DFT results

| crystal | symmetry | functional | remark | formation energy [eV per atom] |
|---|---|---|---|---|
| ZrTiN2 | P-3m1 | r²SCAN-L | - | -1.74 |
| ordered GdCoSi1.5Ge1.5 | C2 | DFT-PBEsol | - | -0.69 |
| Pt4AlGe3 | Pm | DFT-HSE06 | - | -0.76 |
| HfTaGe | Ima2 | rev-vdW-DF2 | doubtful: it includes the strain energy of another functional's geometry | -0.43 |
| Cs2Rb3LiF6 | C2 | DFT-PBEsol | - | -2.61 |
| PbSi6C | P3m1 | DFT-HSE06 | - | 0.51 |
| HfNbSi2C4 | P3m1 | DFT-PBEsol | - | 0.00 |
| IrRhZnGa | F-43m | r²SCAN-L | - | -0.50 |